Computed values

r2SCAN meta-GGA gives H_i near the a-HfO2/a-In2O3 interface (0.6 Å from interface 1 in a-In2O3, bonded to 1 O for q = +1 and to 2 Hf + 1 In for q = -1) (remark: one site in one model; a metastable level in HSE06; the same calculation in HSE06 missed its lab check) a transition level above valence band of amorphous In2O3 (0/-1) of 0.56 eV.